{"compound": "gaseous RhS", "system": "name: rhodium monosulfide", "method": "PBE0-D3(BJ)//ωB97X-D3(BJ)", "remark": "the doublet is spin-contaminated, so the true gap may differ much", "electronic spin-state splitting E_doublet − E_quartet [eV]": 0.23}
{"compound": "polar orthorhombic (Pca21) Hf0.5Zr0.5O2 with Sc on 12.5% of the cation sites and compensating vacancies on 3.12% of the O sites", "system": "stress-free, one Hf14Zr14Sc4O62 SQS, monodomain, 1 = long axis, 3 = polarization direction with fluorite as the nonpolar reference", "method": "HSE", "remark": "not checked against measurements", "piezoelectric coefficient e31 [C/m2]": -0.39, "piezoelectric coefficient e32 [C/m2]": -1.18, "piezoelectric coefficient e15 [C/m2]": -0.04, "piezoelectric coefficient e24 [C/m2]": 0.62}
{"compound": "(101)-oriented PtSi surface", "space_group": "Pnma, #62", "system": "outer planes as cut: Si/Pt2/Pt/Pt at depths of 0.0/0.2/1.7/1.8 Å, axes: 5.7 × 3.6 × 6.0 Å", "method": "RPBE//rev-vdW-DF2", "remark": "not checked against measurements", "specific surface energy (at mid-range chemical potentials) [J/m²]": 1.32}
{"compound": "Ga-doped 4H-SiC (P6₃mc, 3.0×10²¹ cm⁻³, 6.25% of C sites substituted)", "system": "periodic neutral impurity centers of 3m symmetry, hexagonal site with a first shell of 4 Si, pristine r2SCAN lattice vectors, non-SOC calculation", "method": "HSE06 on r2SCAN geometries", "remark": "not checked against measurements; another form is close in energy, and other methods may prefer it; the valence band edge is ill-defined", "calculated mean energy of the second-lowest majority-spin impurity band in the gap (above the valence band edge) [eV]": 1.60, "calculated bottom of the second-lowest majority-spin impurity band in the gap (above the valence band edge) [eV]": 0.54, "calculated top of the second-lowest majority-spin impurity band in the gap (above the valence band edge) [eV]": 2.38, "filling of the second-lowest majority-spin impurity band in the gap [%]": 94, "share on Ga of the second-lowest majority-spin impurity band in the gap [%]": 36, "fraction of the second-lowest majority-spin in-gap impurity band localized on the neighbors of Ga [%]": 30}
{"compound": "gas-phase bond fission of TiCl2Br yielding TiClBr + Cl", "method": "CCSD(T)//ωB97X-D3(BJ)", "remark": "not checked against measurements", "BDE(0 K) [eV]": 4.53}
{"compound": "NF3 adsorbed on the hydroxylated α-Al2O3 (0001) surface (15.3 bridging OH nm⁻²)", "system": "molecularly adsorbed at 0.73 per nm²", "method": "RPBE-D3//r2SCAN+rVV10", "remark": "not checked against measurements", "adsorbate binding energy Eb (more negative = stronger binding) [eV]": -0.17}
{"compound": "Mg in place of one Cu atom 3.5 Å below the Al-terminated θ-CuAl2(001) surface", "method": "BEEF-vdW on rescaled rev-vdW-DF2 geometries", "remark": "the same calculation in rev-vdW-DF2 missed its lab check on pure metals", "Mg-for-Cu substitution energy vs. solid magnesium and copper [eV]": 1.62}
{"compound": "the reaction CHCHC* → CHC* + CH* on Co(0001)", "method": "rev-vdW-DF2", "remark": "not checked against measurements", "reaction energy relative to isolated adsorbed species, without coadsorbate interactions [eV]": -0.07}
{"compound": "gas-phase dissociative ionization e⁻ + AlMe(OSiMe3) → Al(OSiMe3)⁺ + CH3 + 2 e⁻", "method": "B2GP-PLYP-D3(BJ)//ωB97X-D3(BJ)", "remark": "not checked against measurements", "thermodynamic threshold (T = 0 K) [eV]": 9.79}
{"compound": "the gas-phase reaction YCp3 + NH3 → YCp2(NH2) + CpH", "method": "ωB97M-V//PBE0-D3(BJ)", "remark": "not checked against measurements", "298 K reaction enthalpy [kJ/mol]": 89.1, "Gibbs free energy change of the reaction at 298 K and 1 bar [kJ/mol]": 73, "Gibbs free energy change of the reaction at 500 K and 1 bar [kJ/mol]": 63, "Gibbs free energy change of the reaction at 700 K and 1 bar [kJ/mol]": 52}
{"compound": "gas-phase reaction SiH2Me2 + H2O → SiH2Me(OH) + CH4", "method": "PBE0-D3(BJ)", "remark": "not checked against measurements; the barrier from the reactants' complex may be much higher", "ΔH^‡ at 298 K for one step, referenced to isolated reactants [kJ/mol]": 176.0, "activation entropy ΔS‡ at 298 K and 1 bar, elementary step, referenced to the isolated reactants [J/(mol K)]": -141}
{"compound": "nitrogen-on-oxygen substitutional defect in amorphous indium-gallium-zinc oxide (In:Ga:Zn molar ratio of 2:3:1)", "system": "on a host O site, original nearest neighbours Ga (1.94 Å), Ga (2.06 Å), In (2.23 Å) and In (2.37 Å)", "method": "HSE", "remark": "a learned potential made the glass; not checked against measurements, and a related check on crystals missed; the RPA puts such levels lower in energy; one site in one model", "transition level (+1/-1) below Ec [eV]": 0.77}
{"compound": "4H-SiC", "system": "boron replacing silicon neighboring oxygen replacing carbon (B_Si–O_C), 4H polytype, charge 0, spin 1/2, on the hexagonal site of C and the quasi-cubic site of Si, about Cs symmetry, nucleus: Si with 4 C at 1.88 to 1.90 Å, 3.06 Å from the atom with the most spin, mean of 2 alike", "method": "HSE", "remark": "the isotropic part lacks core polarization", "²⁹Si HFC Axx (principal value of smallest magnitude) [MHz]": -36.0, "median-magnitude eigenvalue of A(²⁹Si) [MHz]": -36.4, "silicon-29 hyperfine interaction along the principal axis of strongest coupling [MHz]": -42.6}
{"compound": "gaseous GaMePh", "system": "name: methyl(phenyl)gallium", "method": "ωB97M-V//ωB97X-D3(BJ)", "r.m.s. radius of the orbital that loses an electron on vertical ionisation [Å]": 1.9}
{"compound": "diamond-cubic Ge", "space_group": "Fd-3m", "system": "Co on Ge's site, net spin 0 μB at charge +1 and 1 μB at charge 0", "method": "r²SCAN", "remark": "may be a broken-symmetry spin state; one charge would lose its carrier to a band; this level is far from its measurements; such barriers missed their lab check, and real ones can be far lower", "classical barrier for hole capture at charge state 0 (configuration-coordinate diagram) [eV]": 0.93, "Marcus barrier for valence-band hole capture by the 0 charge state [eV]": 1.02}
{"compound": "a-SiO2 with an OH site density of 4.1 sites/nm²", "system": "bis(ethylcyclopentadienyl)ruthenium adsorbed on a full inhibitor layer of benzotriazole (bound by benzotriazole + OH* → C6H4N3* + H2O; 2.1 per nm²), supercell area 1.45 nm², p_gas = 10 Pa", "method": "transition-state theory on r2SCAN+rVV10", "remark": "not checked against measurements; one patch of a glass that a learned potential made; the slab has a lower form; with estimated vibrations", "log10 of the equilibrium site occupancy (fraction of sites) by the intact molecule at 250 °C, neglecting reactions": -5.1}